{"compound": "SnAuSb₂", "space_group": "Cmmm, #65", "system": "under an applied pressure of 2 GPa", "method": "DFT (r2SCAN)", "remark": "doubtful", "density of states within about 0.2 eV of the Fermi level [states/eV per atom]": 0.418}
{"compound": "AlGaNAs", "space_group": "P3m1, #156", "method": "DFT (LDA)", "density of states within about 0.2 eV of the Fermi level [states/eV per atom]": 0.143}
{"compound": "Lu₃Sb₂S", "space_group": "P3̄m1, #164", "method": "DFT-PBEsol", "density of states within about 0.2 eV of the Fermi level [states/eV per atom]": 0.261, "shear modulus (Hill average) [GPa]": 46.60, "Young's modulus (Hill average) [GPa]": 116.3, "elastic constant C11 [GPa]": 129.2, "elastic constant C12 [GPa]": 37.23, "elastic constant C13 [GPa]": 59.67}
{"compound": "Zr3PtRh2Zn3", "space_group": "P-62m", "method": "hybrid DFT (HSE06)", "density of states within about 0.2 eV of the Fermi level [states/eV per atom]": 0.556}
{"compound": "ordered Ba₂Sb₀.₅P₀.₅", "space_group": "P4/mmm, #123", "system": "at the lattice parameters of Ba₄AsP", "method": "hybrid DFT (HSE06)", "density of states within about 0.2 eV of the Fermi level [states/eV per atom]": 0.391}
{"compound": "CuCdOS", "space_group": "P4/nmm, #129", "system": "(100) plane strained biaxially by -0.75%", "method": "r2SCAN+SOC", "density of states within about 0.2 eV of the Fermi level [states/eV per atom]": 0.245, "energy relative to the unstrained cell [meV/atom]": 0.466, "mean in-plane stress, positive in tension [GPa]": -0.730}
{"compound": "HfZrN2", "space_group": "Pmma", "method": "DFT (r2SCAN)", "density of states within about 0.2 eV of the Fermi level [states/eV per atom]": 0.263}
{"compound": "TaHf₃C", "space_group": "Pm3̄m, #221", "method": "DFT-PBEsol", "density of states within about 0.2 eV of the Fermi level [states/eV per atom]": 0.923, "shear modulus (Hill average) [GPa]": 88.22, "Young's modulus (Hill average) [GPa]": 225.3, "elastic constant C11 [GPa]": 283.0, "elastic constant C12 [GPa]": 110.9, "elastic constant C44 [GPa]": 89.70}
{"compound": "Tl₃H₂F", "space_group": "Immm, #71", "system": "under an applied pressure of 1.5 GPa", "method": "DFT (LDA)", "density of states within about 0.2 eV of the Fermi level [states/eV per atom]": 0.317}
{"compound": "Ni₄LaGe", "space_group": "Cmmm, #65", "method": "DFT-PBEsol", "density of states within about 0.2 eV of the Fermi level [states/eV per atom]": 0.657, "shear modulus (Hill average) [GPa]": 56.57, "Young's modulus (Hill average) [GPa]": 150.6, "Drude plasma energy (mean over directions) [eV]": 4.067, "resistivity times mean free path, ρλ (mean over directions) [10⁻¹⁶ Ω m²]": 10.70, "Poisson's ratio (Hill average)": 0.332}
{"compound": "CuNb₂CS₂", "space_group": "P3m1, #156", "system": "(112̄0) plane strained biaxially by -1%", "method": "r2SCAN+SOC", "density of states within about 0.2 eV of the Fermi level [states/eV per atom]": 0.242, "energy relative to the unstrained cell [meV/atom]": 3.008, "mean in-plane stress, positive in tension [GPa]": -3.309}
{"compound": "antiperovskite InLa₃O", "method": "DFT (r2SCAN)", "density of states within about 0.2 eV of the Fermi level [states/eV per atom]": 0.588}
{"compound": "BaRu2Sn", "space_group": "R-3m", "method": "hybrid DFT (HSE06)", "density of states within about 0.2 eV of the Fermi level [states/eV per atom]": 0.380, "spin polarisation near the Fermi level [%]": 66.12, "largest spin moment on one atom [μB]": 0.907}
{"compound": "SnZrSe₂Te₂", "space_group": "P3m1, #156", "system": "at the lattice parameters of ZrTiSe₂Te₂", "method": "rSCAN", "density of states within about 0.2 eV of the Fermi level [states/eV per atom]": 0.239}
{"compound": "ZrTiZn2Si4", "space_group": "P4mm", "method": "HSE03", "density of states within about 0.2 eV of the Fermi level [states/eV per atom]": 0.305}
{"compound": "ordered Mo₀.₇₅W₀.₂₅N", "space_group": "P6̄m2, #187", "system": "uniaxial strain ε = +0.8% along [112̄0]", "method": "DFT-PBEsol", "density of states within about 0.2 eV of the Fermi level [states/eV per atom]": 0.523, "energy relative to the unstrained cell [meV/atom]": 1.091, "uniaxial stress, positive in tension [GPa]": 4.324}
{"compound": "MoZrSe₃Te", "space_group": "P3m1, #156", "system": "(0001) biaxial strain, ε_∥ = +1%, ε_⊥ = 0", "method": "r2SCAN+rVV10", "density of states within about 0.2 eV of the Fermi level [states/eV per atom]": 0.298, "energy relative to the unstrained cell [meV/atom]": 1.553, "mean in-plane stress, positive in tension [GPa]": 1.095}
{"compound": "Mn₃CoB₂", "space_group": "Fmm2, #42", "method": "DFT (r2SCAN)", "density of states within about 0.2 eV of the Fermi level [states/eV per atom]": 0.520, "spin polarisation near the Fermi level [%]": -2.06, "largest spin moment on one atom [μB]": 2.691}
{"compound": "AuPtNb₂", "space_group": "I4/mmm, #139", "method": "hybrid DFT (HSE06)", "density of states within about 0.2 eV of the Fermi level [states/eV per atom]": 0.426, "mean Fermi velocity [10⁵ m/s]": 6.941}
{"compound": "SnNiRhHf", "space_group": "F4̄3m, #216", "method": "r2SCAN-L", "density of states within about 0.2 eV of the Fermi level [states/eV per atom]": 0.665, "mean Fermi velocity [10⁵ m/s]": 3.472}
{"compound": "ZnNiBaAs₂", "space_group": "I4̄m2, #119", "method": "WC", "density of states within about 0.2 eV of the Fermi level [states/eV per atom]": 0.602}
{"compound": "Ga₃Ru₂La", "space_group": "P6/mmm, #191", "method": "optB88-vdW", "density of states within about 0.2 eV of the Fermi level [states/eV per atom]": 0.848}
{"compound": "CrHfN", "space_group": "P4/nmm, #129", "method": "SCAN", "density of states within about 0.2 eV of the Fermi level [states/eV per atom]": 0.475}
{"compound": "TaZrN", "space_group": "P4/nmm, #129", "method": "DFT-PBEsol", "density of states within about 0.2 eV of the Fermi level [states/eV per atom]": 0.462, "Drude plasma energy (mean over directions) [eV]": 5.260, "Drude plasma energy (in the basal plane) [eV]": 5.696, "Drude plasma energy (along c) [eV]": 4.259, "resistivity times mean free path, ρλ (mean over directions) [10⁻¹⁶ Ω m²]": 11.05, "resistivity times mean free path, ρλ (in the basal plane) [10⁻¹⁶ Ω m²]": 9.516}
{"compound": "PdRuSc₂", "space_group": "P4/mmm, #123", "method": "rev-vdW-DF2", "density of states within about 0.2 eV of the Fermi level [states/eV per atom]": 0.317, "mean Fermi velocity [10⁵ m/s]": 4.901}
{"compound": "NiRu₂Ti", "space_group": "P4/mmm, #123", "method": "DFT-PBEsol", "density of states within about 0.2 eV of the Fermi level [states/eV per atom]": 0.969, "mean Fermi velocity [10⁵ m/s]": 3.995, "shear modulus (Hill average) [GPa]": 115.1, "Young's modulus (Hill average) [GPa]": 300.3, "elastic constant C11 [GPa]": 371.5, "elastic constant C12 [GPa]": 187.4}
{"compound": "IrCrTa₂", "space_group": "P4/mmm, #123", "method": "DFT-PBEsol", "density of states within about 0.2 eV of the Fermi level [states/eV per atom]": 0.687, "mean Fermi velocity [10⁵ m/s]": 3.877}
{"compound": "Rh₇V", "space_group": "Fm3̄m, #225", "method": "OFR2", "density of states within about 0.2 eV of the Fermi level [states/eV per atom]": 0.954}
{"compound": "ordered Mg₃Al₀.₅Ga₀.₅", "space_group": "P4/mmm, #123", "system": "at the lattice parameters of Mg₆AlSn", "method": "DFT-PBEsol", "density of states within about 0.2 eV of the Fermi level [states/eV per atom]": 0.435}
{"compound": "Ag3In", "space_group": "P63/mmc", "system": "on the lattice of Pd3In", "method": "r2SCAN+rVV10", "density of states within about 0.2 eV of the Fermi level [states/eV per atom]": 0.256}
{"compound": "Mo₃Ta₂", "space_group": "I4/mmm, #139", "system": "at the lattice parameters of W₂Mo₃", "method": "DFT-PBEsol", "density of states within about 0.2 eV of the Fermi level [states/eV per atom]": 0.507, "Drude plasma energy (mean over directions) [eV]": 7.517, "Drude plasma energy (in the basal plane) [eV]": 7.765, "Drude plasma energy (along c) [eV]": 6.994, "resistivity times mean free path, ρλ (mean over directions) [10⁻¹⁶ Ω m²]": 7.532, "resistivity times mean free path, ρλ (in the basal plane) [10⁻¹⁶ Ω m²]": 7.023}
{"compound": "silver hydride (AgH)", "space_group": "P6₃/mmc, #194", "method": "WC", "density of states within about 0.2 eV of the Fermi level [states/eV per atom]": 0.135}